Simulation summary

Compound; System; Theory; Remark; Isotropic HFCC of magnesium-25 [MHz]; b(²⁵Mg) = (A∥ − a)/2 [MHz]
magnesium oxide; V(Mg) defect, charge +1, spin 3/2, about C2v symmetry, nucleus: Mg with 6 O at 2.01 to 2.23 Å, 2.23 Å from the atom with the most spin, mean of 3 alike; r2SCAN on HSE06 geometries; "HSE06, which gave the structure, may spread the hole too far; the isotropic part lacks core polarization"; 1.47; -0.21